Calculated properties

RbGaH2AsO4F3 [C2/c, no. 15] by r²SCAN -> mean Bader charge (Rb) 0.92 e, mean Bader charge (Ga) 2.16 e, mean Bader charge (H) 0.67 e, mean Bader charge (As) 2.87 e, mean Bader charge (O) -1.23 e, mean Bader charge (F) -0.79 e
Sr2AgAu [P21/m, no. 11] by r²SCAN -> mean Bader charge (Sr) 1.32 e, mean Bader charge (Ag) -1.12 e, mean Bader charge (Au) -1.52 e